When an O atom (bonded to 1 Ga and 3 Zn; 3.36 Å from the defect) at interstitial H (charge -1; as a hydroxyl; nearest metals Ga at 2.5 Å, Zn at 2.6 Å, Zn at 2.7 Å, Zn at 2.8 Å and Ga at 2.8 Å) in Ga-Zn-O in the amorphous phase (Ga:Zn at. ratio 1:2) is calculated with r2SCAN (remark: such values missed their lab check; a learned potential made the glass; metals trap two of the electrons, and in HSE06 such forms are almost never as stable as charge +1), the ¹⁷O quadrupole coupling constant (C_Q) is 3.19 MHz and the quadrupolar asymmetry parameter ηQ is 0.72.

When SiCl4 on the Si-terminated (112) surface of tetragonal WSi2 bearing 9.6 CO species per nm² (periodic surface cell of 1.24 square nanometres) is calculated with r²SCAN+rVV10//rev-vdW-DF2 (remark: the same calculation in rev-vdW-DF2 missed its lab check on clean surfaces; the surface itself rearranges; the layer rearranges into a lower form than its reference; the layer has a lower arrangement that the search missed; the search may have missed a lower arrangement of the layer; may include a further rebuilding of the surface; the layer is metastable), the E_ads (negative if bound) is -0.48 eV and the change in adsorption energy relative to the clean surface (positive = weaker binding) is -0.05 eV.

We ran HSE06 ΔSCF on r²SCAN geometries on an O atom (of a hydroxyl; neighbours Zn at 2.08 Å (which has 5 O), In at 2.17 Å (6 O), In at 2.32 Å (6 O); H at 0.981 Å; 0.98 Å from the defect) at interstitial H (charge -1; as a hydroxyl; nearest metals In at 2.2 Å, In at 2.5 Å, Zn at 2.5 Å, In at 2.9 Å and Zn at 3.2 Å) in In-Zn-O in the amorphous phase (In:Zn at. ratio 2:1) (remark: a learned potential made the glass; it may ionize in a larger cell; metals trap two of the electrons, and in HSE06 such forms are almost never as stable as charge +1; without the cell's charged background, about 0.2 eV higher per unit of positive charge) and found that its O 1s XPS binding energy shift vs. the mean over O atoms in the defect-free film is 1.07 eV.

We ran PBEsol on r²SCAN geometries on In diffusing by the vacancy mechanism in Si2 Ta1 [P6_222] (substitutional on the Si site, paired with V_Si) (remark: the same calculation in r2SCAN missed its lab check) and found that its diffusion activation energy at constant vacancy concentration is 0.74 eV.

When the reaction Hf-O + H2S → Hf-SH + H-O of one molecule with one Hf-O bond in HfSiO4 in non-crystalline form (single representative site, r(Hf–O) = 2.07 Å, 6 O on the attacked Hf, 1 Si + 2 Hf on the leaving O, angles to the bond 100°/141°) is calculated with r²SCAN+rVV10 (remark: a learned potential made the glass; the attacked bond doesn't fully break), the theoretical transition-state band gap at Γ is 3.40 eV and the theoretical product-state energy gap of the cell at the Gamma point is 4.33 eV.

We ran BEEF-vdW on rev-vdW-DF2 geometries on an ordered monolayer of the thiol C7H8S (R-SH → RS* + H*, R = benzyl, H* on a surface anion) on clean (0001) facet of α-phase Al2O3 (areal density 3.41 nm⁻², 2-molecule supercell) (remark: this kind of calculation missed its lab check; such changes were mostly too negative) and found that its ΔWF upon coating (vacuum-level offset, band bending not included) is -0.02 eV.

We ran r²SCAN on HSE06 geometries on Y on Hf's site next to interstitial H in HfO2 [Pca21] (charge -1, spin 1/2, about C1 symmetry) (remark: this charge is never the stable one; the electron may be partly the host's own) and found that its total hydrogen spin population is 0.47 electrons, its total hafnium spin population is 0.09 electrons, its total oxygen spin population is 0.45 electrons and its total yttrium spin population is 0.00 electrons.

When a wurtzite Al0.67Sc0.33N(0001) film sandwiched between two Mo(110) electrodes under short-circuit boundary conditions (8 cation planes thick, ordered alloy with zigzag chains of the rarer cation, bcc Mo strained to fit the film, single domain, with Mg in place of all the outermost cations at its top interface, at the bottom electrode) is calculated with r²SCAN+rVV10 (remark: this method missed its lab check; an interface reacted; includes any change in the interface's bonding), the electron barrier change ΔΦn upon polarization switching (away from the electrode minus toward it) is -0.51 eV and the effective screening length of the electrodes is -0.022 Å.